Sn$_{5}$GeSi$_{3}$C$_{3}$ (space group Cm), +2% biaxial strain parallel to (010), zero out-of-plane strain by vdW-DF3-opt1 => density of states within about 0.4 eV of the Fermi level 0.132 states/eV per atom
NbPd2Pt (space group I4/mmm) by PBEsol => density of states within about 0.4 eV of the Fermi level 0.518 states/eV per atom, highest zone-centre vibration of the computed cell 222.3 cm⁻¹, energy of mixing from NbPd3 and NbPt3 in the I4/mmm structure -11.51 meV/atom
Pd$_{2}$Zr$_{3}$Hf (space group P4mm) by HSE06 => density of states within about 0.4 eV of the Fermi level 0.546 states/eV per atom
PtNi$_{3}$W (space group Cm) by r²SCAN => density of states within about 0.4 eV of the Fermi level 0.919 states/eV per atom, highest zone-centre vibration of the computed cell 249.4 cm⁻¹, energy of mixing from WNi4 and WPt4 in the I4/m structure -33.69 meV/atom
Ti4Ta4SiGe3 (space group Amm2), +2.4% biaxial strain in the (100) plane by HSE03 => density of states within about 0.4 eV of the Fermi level 0.478 states/eV per atom, energy relative to the unstrained cell 22.95 meV/atom, mean in-plane stress, positive in tension 8.704 GPa
GaInV$_{10}$ (space group C2/m), (100)-plane biaxial strain: -1% by PBEsol => density of states within about 0.4 eV of the Fermi level 0.949 states/eV per atom, energy relative to the unstrained cell 2.554 meV/atom, mean in-plane stress, positive in tension -3.063 GPa
Al$_{2}$PN (space group P4/mmm) by LDA (VWN) => density of states within about 0.4 eV of the Fermi level 0.190 states/eV per atom
Hg$_{3}$AgMg$_{2}$ (space group R$\bar{3}$m) by rSCAN => density of states within about 0.4 eV of the Fermi level 0.305 states/eV per atom
Ni$_{2}$RhCo$_{3}$Al$_{2}$ (space group Fmmm) by r²SCAN (remark: doubtful: the cell isn't fully relaxed) => density of states within about 0.4 eV of the Fermi level 0.718 states/eV per atom, spin polarisation near the Fermi level -60.89 %, highest zone-centre vibration of the computed cell 374.9 cm⁻¹, largest spin moment on one atom 2.030 μB, energy of mixing from AlCo2Ni and AlRh2Ni in the P4/mmm structure 15.04 meV/atom
cubic SrRuO3 (space group Pm-3m) by PBEsol => density of states within about 0.4 eV of the Fermi level 0.621 states/eV per atom, spin polarisation near the Fermi level 2.80 %, largest spin moment on one atom 0.822 μB [measured: SrRuO3 (perovskite, Pnma): ordered moment 1.4 μB (for Ru, neutron diffraction)]
Al$_{4}$YLi (space group P$\bar{3}$m1) by vdW-DF3-opt2 => density of states within about 0.4 eV of the Fermi level 0.427 states/eV per atom
Ir$_{6}$CoFe$_{2}$ (space group P$\bar{3}$1m) by r²SCAN => density of states within about 0.4 eV of the Fermi level 0.881 states/eV per atom, spin polarisation near the Fermi level -2.83 %, highest zone-centre vibration of the computed cell 288.4 cm⁻¹, largest spin moment on one atom 3.123 μB, energy of mixing from FeIr2 and CoIr2 in the P-3m1 structure -19.33 meV/atom
Pb$_{2}$SiGe$_{3}$ (space group P3m1) by PBEsol => density of states within about 0.4 eV of the Fermi level 0.176 states/eV per atom
MnCeGe (space group P4/nmm) by HSE06 => density of states within about 0.4 eV of the Fermi level 0.735 states/eV per atom
Ru$_{3}$Ta$_{2}$La (space group P4/mmm) by r2SCAN+SOC => density of states within about 0.4 eV of the Fermi level 0.553 states/eV per atom
GaIr$_{3}$Y$_{2}$ (space group R$\bar{3}$m) by r²SCAN => density of states within about 0.4 eV of the Fermi level 0.586 states/eV per atom
4Hb-tantalum(IV) sulfide, (11$\bar{2}$0)-plane biaxial strain: -2.25% by r2SCAN+D3(BJ) => density of states within about 0.4 eV of the Fermi level 0.495 states/eV per atom, energy relative to the unstrained cell 8.015 meV/atom, mean in-plane stress, positive in tension -3.110 GPa
Rh$_{6}$LiSi$_{4}$ (space group P$\bar{6}$m2) by PBEsol => density of states within about 0.4 eV of the Fermi level 0.437 states/eV per atom, shear modulus (Hill average) 80.66 GPa, Young's modulus (Hill average) 214.0 GPa, elastic constant C11 303.9 GPa, elastic constant C12 162.3 GPa, elastic constant C13 162.4 GPa
CdAlLa$_{2}$ (space group Cmmm) by r²SCAN => density of states within about 0.4 eV of the Fermi level 0.723 states/eV per atom
PbInFe$_{2}$ (space group Imm2) by PBEsol => density of states within about 0.4 eV of the Fermi level 0.684 states/eV per atom, spin polarisation near the Fermi level -28.65 %, shear modulus (Hill average) 56.26 GPa, Young's modulus (Hill average) 141.9 GPa, highest zone-centre vibration of the computed cell 263.4 cm⁻¹, largest spin moment on one atom 2.016 μB
Mg3Pd6Ag2Au (space group C2/m), +1.6% biaxial strain in the (001) plane by HSE06 => density of states within about 0.4 eV of the Fermi level 0.214 states/eV per atom, energy relative to the unstrained cell 5.675 meV/atom, mean in-plane stress, positive in tension 3.412 GPa
In$_{2}$AgTi$_{2}$Zr (space group I4/mmm) by PBEsol => density of states within about 0.4 eV of the Fermi level 0.927 states/eV per atom, shear modulus (Hill average) 50.41 GPa, Young's modulus (Hill average) 131.5 GPa, elastic constant C11 159.3 GPa, elastic constant C12 80.82 GPa, elastic constant C13 93.68 GPa
Pt2PdAl (space group Fmmm) by SOGGA => density of states within about 0.4 eV of the Fermi level 0.565 states/eV per atom
Pt$_{2}$Ti$_{2}$S$_{3}$Se$_{5}$ (space group Pm), +2.25% strain along [001], no Poisson relaxation by rVV10 => density of states within about 0.4 eV of the Fermi level 0.298 states/eV per atom, energy relative to the unstrained cell 1.034 meV/atom, uniaxial stress, positive in tension 0.703 GPa
VTi$_{3}$Zr$_{2}$C$_{6}$ (space group P4/mmm) by HSE06 => density of states within about 0.4 eV of the Fermi level 0.196 states/eV per atom
Ga$_{2}$Cu$_{4}$Pt$_{5}$Ni (space group C2/m) by PBEsol => density of states within about 0.4 eV of the Fermi level 0.473 states/eV per atom, shear modulus (Hill average) 72.84 GPa, Young's modulus (Hill average) 196.4 GPa, highest zone-centre vibration of the computed cell 242.3 cm⁻¹, energy of mixing from Ni3Cu2Ga and Pt3Cu2Ga in the Cmmm structure -1.064 meV/atom, Poisson's ratio (Hill average) 0.349
Al$_{2}$Ga$_{4}$N$_{4}$SbP (space group Cm), (100)-plane biaxial strain: +3% by r²SCAN => density of states within about 0.4 eV of the Fermi level 0.091 states/eV per atom, energy relative to the unstrained cell 23.52 meV/atom, mean in-plane stress, positive in tension 8.127 GPa
N2Te3O2 (space group C2/c) by PBEsol+D3(BJ) (remark: doubtful) => density of states within about 0.4 eV of the Fermi level 0.208 states/eV per atom
Sc$_{7}$ZrSb$_{4}$ (space group I$\bar{4}$2m) by SOGGA => density of states within about 0.4 eV of the Fermi level 0.839 states/eV per atom
PdTiSi (space group P$\bar{6}$m2), cell parameters taken from ScPdSi by r²SCAN => density of states within about 0.4 eV of the Fermi level 0.656 states/eV per atom, Drude plasma energy (mean over directions) 2.355 eV, Drude plasma energy (in the basal plane) 2.374 eV, Drude plasma energy (along c) 2.317 eV, resistivity times mean free path, ρλ (mean over directions) 21.13 10⁻¹⁶ Ω m², resistivity times mean free path, ρλ (in the basal plane) 24.28 10⁻¹⁶ Ω m²
NiSi2 (space group Fm-3m) by LDA => density of states within about 0.4 eV of the Fermi level 0.273 states/eV per atom
Y$_{2}$GeS (space group R$\bar{3}$m) by PBEsol => density of states within about 0.4 eV of the Fermi level 0.318 states/eV per atom, highest zone-centre vibration of the computed cell 255.2 cm⁻¹